Calculated properties

V_O with added N near the a-HfO2/a-SiO2 interface, 2.0 Å into the a-HfO2 from interface 1
functional: HISS
remark: one site in one model; the passivant doesn't stay bonded at the defect; a nearby site is lower; a lower state of another sort isn't counted; includes a wider rearrangement of the stack; the same calculation in HSE06 missed its lab check
thermodynamic charge-state transition energy (+4/+3) measured from the valence band top of amorphous HfO2: 1.51 eV

Hf-on-Al substitutional defect near the amorphous HfO2/amorphous Al2O3 heterointerface, layer: amorphous Al2O3, distance from interface 1: 1.1 Å, bonded atoms: 5 O
functional: HISS
remark: one site in one model; a metastable level in HSE06; not converged with the cell's size; the same calculation in HSE06 missed its lab check
thermodynamic charge-state transition energy (0/-1) measured from the valence band top of amorphous HfO2: 5.24 eV